{"formula": "amorphous HfO₂ surface bearing 6.7 OH groups per nm²", "case": "reaction HfCl4 → HfCl3* + Cl* at a full inhibitor layer of benzenethiol (bound by PhSH + OH* → C6H5S* + H2O; 4.2 per nm²), less one molecule per cell,, 1.19 nm² cell, gas at 10 Pa", "xc": "transition-state theory on HSE06-D3(BJ)//r2SCAN+rVV10", "remark": "not checked against measurements; one patch of a glass that a learned potential made; the product can fall back, so it assumes a further step that takes 1 s; the top may be a constrained point on the way into the layer; with estimated vibrations", "log10 of the net turnover frequency in s⁻¹ at 150 °C, neglecting competing reactions": -8.8, "log10 of the net turnover frequency in s⁻¹ at 250 °C, neglecting competing reactions": -7.3, "log10 of the net turnover frequency in s⁻¹ at 350 °C, neglecting competing reactions": -8.1}
{"formula": "Ti2InC", "sg": "P63/mmc", "xc": "PBEsol + Boltzmann transport", "remark": "the same calculation in r2SCAN missed its lab check", "a-axis electron mean free path at 295 K, ρλ/ρph [nm]": 17.5, "electron mean free path λ along c at 295 K, from the ρλ product and the phonon-limited resistivity [nm]": 18.9, "current-weighted electron mean free path along the a axis at 295 K [nm]": 19.2, "current-weighted electron mean free path along the c axis at 295 K [nm]": 19.0}
{"formula": "periclase (magnesium oxide)", "case": "Zn replacing Mg (ZnMg), in its lowest form at each charge", "xc": "DD-r2SCAN", "remark": "the supercell may bias an open shell's anisotropy; not checked against measurements", "lowest eigenvalue of the elastic dipole tensor in charge state +1, with the Fermi level at the VBM (positive for lattice expansion) [eV]": -0.2, "middle eigenvalue of the elastic dipole tensor, charge state +1, EF at the valence band maximum (positive for lattice expansion) [eV]": -0.2, "P1 in the +1 charge state for EF = Ev (elastic dipole principal values ordered P1 ≥ P2 ≥ P3, positive for dilatation of the crystal) [eV]": 3.5}
{"formula": "reaction Ru(acac)2(CO)2(g) + 6 NH3(g) → Ru(s) + 6 HCN(g) + 6 CO(g) + 13 H2(g)", "case": "acac: acetylacetonate", "xc": "r2SCAN+rVV10//rev-vdW-DF2", "remark": "this method missed its lab check, putting depositions too far uphill", "electronic contribution to the reaction energy [eV]": 23.74, "Gibbs reaction energy at 200 °C, all gases at 1 bar each [eV]": 8.45, "Gibbs reaction energy at 300 °C, all gases at 1 bar each [eV]": 5.97, "Gibbs reaction energy at 400 °C, all gases at 1 bar each [eV]": 3.47}
{"formula": "gas-phase ligand-exchange reaction MoO₂Br₂ + Al(C₂H₅)₃ → MoO₂(C₂H₅)Br + Al(C₂H₅)₂Br", "xc": "ωB97X-D3(BJ)", "change in entropy from reactants to products at 298 K and 1 bar [J/(mol K)]": 11.7, "reaction zero-point energy change ΔE_ZPE [kJ/mol]": 1.9}
{"formula": "bare TiN(100)", "case": "ordered monolayer of the thiol C11H24OS (R-SH → RS* + ½ H2, R = 11-hydroxyundecyl)", "xc": "BEEF-vdW on rev-vdW-DF2 geometries", "remark": "not checked against measurements; a small difference, which magnifies errors", "ΔE per added molecule (3.20 → 3.74 molecules/nm², ΔE < 0 favorable) [eV]": -0.1, "ΔE per added molecule (3.74 → 4.48 molecules/nm², ΔE < 0 favorable) [eV]": -2.8}
{"formula": "ZnO (P63mc) with In on 2.08% of the Zn sites (8.8×10²⁰ cm⁻³)", "case": "periodic array of neutral dopants, at the undoped r2SCAN lattice, no spin-orbit coupling", "xc": "HSE06 on r2SCAN geometries", "remark": "this method missed its lab check", "Fermi level position with respect to the valence band edge (EF − Ev) [eV]": 3.333, "blue shift of the absorption edge [eV]": 0.943, "electron optical mass [mₑ]": 0.416, "bare plasma frequency ωp [eV]": 1.71}
{"formula": "amorphous SiO₂ surface bearing 4.1 OH groups per nm²", "case": "reaction O-H* + Mo(cht)(CO)3 → O-Mo(CO)3(cht·H)* (Mo(cht)(CO)3 = tricarbonyl(cycloheptatriene)molybdenum), 1.45 nm² cell", "xc": "HSE06-D3(BJ)//r2SCAN+rVV10", "remark": "not checked against measurements; one patch of a glass that a learned potential made; the slab has a lower form", "energy of the adsorbed products relative to the separated reactants [eV]": -1.15}
{"formula": "bare Rh(111)", "case": "Cl atom (bonded to 3 Rh of the surface; one of 2 alike) of reacted InCl3 (split into ClIn (on Rh) and 2 × Cl (on Rh)), coverage 1.01 per nm²", "xc": "PBEsol ΔSCF on r2SCAN+rVV10 geometries", "remark": "not checked against measurements; other products may be lower", "Cl 2p3/2 binding energy shift relative to Cl bonded to In in gas-phase InCl₃ (work function of the adsorbate-free surface added) [eV]": -1.90}
{"formula": "a 4-atom Ru cluster on bare rutile TiO2(110)", "case": "unreacted with the surface", "xc": "r2SCAN+rVV10", "remark": "this method missed its lab check; depends on the slab's thickness", "energy of the heaped or upright form less the flat-lying form [eV]": -0.06}
{"formula": "a single Ti adatom on two layers of pseudomorphic Ti on Ta(110)", "xc": "DFT (PBEsol)", "remark": "not checked against measurements; the added element's arrangement is assumed", "activation energy for adatom hopping along the easiest direction [eV]": 0.127, "adatom migration barrier for hopping in the second most favourable direction [eV]": 0.158}
{"formula": "an adlayer of atomic Mo on Si-terminated Mo3Si(110)", "case": "1.35 nm² cell", "xc": "RPBE//rev-vdW-DF2", "remark": "not checked against measurements; lies above a mixture of thinner and denser layers in rev-vdW-DF2", "E_f per adsorbate at 14.8 nm⁻² (average, referenced to bulk Mo) [eV]": 0.44}
{"formula": "an O vacancy in amorphous Ga-Zn oxide (Ga:Zn = 2:1)", "case": "168-atom sample no. 4", "xc": "HSE06 (relaxed in HSE06) + transition-state theory with r2SCAN prefactors", "remark": "a learned potential made the glass; not checked against measurements", "activation energy of the defect's diffusivity at charge +2, 100 to 400 °C [eV]": 1.41, "lg(D0 / cm² s⁻¹), charge state +2, Arrhenius fit over 100–400 °C": -1.1}
{"formula": "gas-phase reaction Zn(allyl)2 → Zn(allyl) + allyl", "xc": "r2SCAN-D4//PBE0-D3(BJ)", "remark": "not checked against measurements", "ΔH_diss(298 K) of the bond [kJ/mol]": 200.4}
{"formula": "the reaction PH* → H* + P* on Si-terminated tetragonal MoSi2(112)", "xc": "r2SCAN+rVV10//rev-vdW-DF2", "remark": "the same calculation in rev-vdW-DF2 missed its lab check; the surface itself rearranges; the barrier may be too low, as DFT didn't follow the whole path", "activation energy from the adsorbed reactant [eV]": 0.18}
{"formula": "Ge–Si oxidation by HO₂⁻(aq) in SiGe modeled as the Ge(SiH₃)₂F-SiH₃ cluster", "case": "3 further explicit waters, etchant at 1 mol/L, an alternative to the lowest path found, multistep oxidation", "xc": "LC-ωPBE-D3(BJ)/SMD//B3LYP-D4", "remark": "this method missed its lab check; rough, as a constrained structure stands in for a saddle; ωB97M-V's barriers for Ge and SiGe are far above those from measured etch rates", "activation free energy at 25 °C (largest rise from the reactants or any earlier minimum) [kJ/mol]": 53.0}